DFT results

α-cristobalite SiO2(101) with a single-silanol density of 4.9 nm⁻², gain peak (mostly the umbrella of CH3 bonded to Si) in the infrared difference spectrum (after less before, reacting groups only, field normal to the surface, 20 cm-1 line width) of the step O-H* + SiMe3Cl → O-SiMe2Cl* + CH4, 1.6 nm² cell / r²SCAN+rVV10 (remark: not checked against measurements; the product may have lower forms) / IR intensity gained per cell (single-line equivalent at equal height): 11 km/mol
pristine Si(100) in the p(2×2) asymmetric-dimer structure, gain peak (mostly the antisymmetric N-C stretch of CH3 bonded to N) in the infrared difference spectrum (after less before, reacting groups only, field normal to the surface, 20 cm-1 line width) of the step SiMe3(NMe2) → SiMe3* + NMe2*, 1.2 nm² cell / r²SCAN+rVV10 (remark: not checked against measurements; this method's intensities are noisy on Si and Ge, and weak ones by twofold or more; the product may have lower forms) / IR intensity gained per cell (single-line equivalent at equal height): 1.2 km/mol